Q: What does HSE03 give for CsVI$_3$ (P6$_3$/mmc) (spins ferromagnetic)?
A: The net magnetic moment is 0.60 μB/atom.